Computed values

1. vacuum-separated Hf0.5Zr0.5O2 (100) slab containing 6 cation planes and constructed from the antipolar orthorhombic structure (space group Pbca), hkl relative to a 10.0 Å × 5.2 Å × 5.1 Å cell, alternating Hf and Zr cation planes, each surface covered with 4 H2O per 27 Å² cell: r²SCAN+rVV10 (remark: not checked against measurements) average bond length of 4-fold coordinated surface O 2.17 angstrom, avg. Bader charge of surface O (CN = 4) -1.34 e, average bond length d_avg between surface OH and its 1 coordinating cation 2.02 angstrom, average Bader charge per surface OH with 1 cation neighbor -0.66 e, average M–OH bond length for surface OH coordinated to 2 cations 2.14 angstrom, average net charge from Bader analysis of surface OH attached to 2 metal centers -0.68 e
2. vacuum-separated ZrO2 (110) slab containing 8 cation layers and constructed from the monoclinic structure (space group P21/c), uncovered surfaces: one-shot HSE06 on r²SCAN+rVV10 orbitals and geometries (remark: not checked against measurements; the k-mesh can miss a band edge) E_vac − E_CBM(bulk) averaged over both faces 1.50 eV
3. interstitial C in a stack of orthorhombic Hf0.5Zr0.5O2 between TiN(111) electrodes with 5.6 more O per nm², 1.4 Å from the outermost atomic plane of the electrode at interface 1, 6.3×10¹³ cm⁻²: LAK (remark: one site in one model; the defect moves or rebonds away from this site; the oxide holds a little charge at the Fermi level; only its sign was checked against measurements) change in electron barrier height, ΔΦB,n (positive = higher EWF) 0.15 eV
4. gas-phase DEA reaction CFI2 + e⁻ → CFI + I⁻: B2GP-PLYP-D3(BJ)//ωB97X-D3(BJ) (remark: not checked against measurements) 0 K thermochemical threshold energy -1.39 eV
5. amorphous Al2O3 with 7.2 OH per nm², reaction O-[C3H9Si]* + WCl5 → O-WCl4* + [C3H9Si]Cl at a full inhibitor layer of (dimethylamino)trimethylsilane (bound by SiMe3(NMe2) + H* → SiC3H9* + C2H7N; 2.7 per nm²), less one molecule per cell,, 1.11 nm² cell: rev-vdW-DF2//r²SCAN+rVV10 (remark: not checked against measurements; one patch of a glass that a learned potential made; the slab has a lower form) ΔETS (vs. separated reactants) 0.11 eV, Ea from the adsorbed state 1.47 eV, reaction energy from the separated reactants to the adsorbed products -1.45 eV, ΔEr for non-interacting reactants going to non-interacting products -1.11 eV
6. the reaction Mo(C6H6)2* → Mo(cyclo[CCHCHCHCHCH])(C6H6)* + H* on Mo(110) precovered with 9.1 NH per nm², 1.75 nm² cell: harmonic transition-state theory on r²SCAN+rVV10//rev-vdW-DF2 (remark: the same calculation in rev-vdW-DF2 missed its lab check on clean surfaces' barriers; the layer rearranges into a higher form than its reference, and a lower one may exist; the barrier may be too high, as the path starts above the reactants' lowest state; may be too fast, as any rise to the separated fragments isn't counted) decadic logarithm of the forward rate coefficient in s⁻¹ at 200 °C 3.3, decadic logarithm of the forward rate coefficient in s⁻¹ at 300 °C 5.0, decadic logarithm of the forward rate coefficient in s⁻¹ at 400 °C 6.2
7. gas-phase dissociative ionization e⁻ + SnMeF2 → SnMeF⁺ + F + 2 e⁻: B2GP-PLYP-D3(BJ)//ωB97X-D3(BJ) (remark: not checked against measurements) 0 K thermochemical threshold energy 12.14 eV
8. a-InGaZnO4 (low density, 4.75 g/cc), 96 O atoms, pristine structure from quench run 2: r2SCAN (remark: not checked against measurements; a learned potential made the glass) average initial-state chemical shift in O 1s binding energy for the 10 atoms coordinated to 2 Ga and 1 Zn, with respect to the mean over all oxygen atoms 0.25 eV, average initial-state chemical shift in O 1s binding energy for the 4 atoms coordinated to 1 Ga and 2 Zn, with respect to the mean over all oxygen atoms 0.05 eV, average initial-state chemical shift in O 1s binding energy for the 15 atoms coordinated to 2 In and 1 Ga, with respect to the mean over all oxygen atoms -0.16 eV, site-averaged initial-state O 1s core-electron binding energy (CEBE) shift in the 2 In + 1 Ga + 1 Zn coordination environment (4 sites, zero at the mean of all O) 0.37 eV, average initial-state chemical shift in O 1s binding energy for the 5 atoms coordinated to 2 In and 2 Zn, with respect to the mean over all oxygen atoms -0.19 eV, average initial-state O 1s binding energy shift of the 5 atoms coordinated by 3 In, relative to the average over all O atoms 0.06 eV
9. MoO2Br2 + SiH2Cl2 → MoO2(SiHCl2)Br + HBr (silylation, gas phase): transition-state theory with Eckart tunneling on ωB97M-V//ωB97X-D3(BJ) (remark: not checked against measurements) log10 of the high-pressure-limit rate constant (cm³ molecule⁻¹ s⁻¹) at 100 °C -38.1, log10 of the high-pressure-limit rate constant (cm³ molecule⁻¹ s⁻¹) at 200 °C -33.1, log10 of the high-pressure-limit rate constant (cm³ molecule⁻¹ s⁻¹) at 300 °C -29.8, log10 of the high-pressure-limit rate constant (cm³ molecule⁻¹ s⁻¹) at 400 °C -27.5
10. RhF6* on Rh(111): detailed balance with unit sticking on r²SCAN+rVV10//rev-vdW-DF2 (remark: the same calculation in rev-vdW-DF2 missed its lab check on binding energies; the energy of spin polarization is rev-vdW-DF2's; the slab's lower magnetic state isn't used) base-10 logarithm of the desorption rate constant in s⁻¹ at 200 °C -33.8, base-10 logarithm of the desorption rate constant in s⁻¹ at 300 °C -25.2, base-10 logarithm of the desorption rate constant in s⁻¹ at 400 °C -19.2
11. Zn-W co-doped wurtzite AlN with 12.5% Zn and 4.17% W on the cation sites, unstressed single-domain crystal, disorder represented by a single Al40Zn6W2N48 quasirandom cell: r²SCAN+rVV10 clamped-ion piezoelectric constant e33 -0.52 C/m2, relaxed-ion minus clamped-ion piezoelectric constant e33 2.09 C/m2, clamped-ion component C33 of the elastic tensor 452 GPa
12. the reaction CH3NH2* → CH3* + NH2* on Ru/Si-terminated CsCl-type RuSi(110): optB88-vdW//rev-vdW-DF2 (remark: not checked against measurements) ΔrE for separately adsorbed species 0.39 eV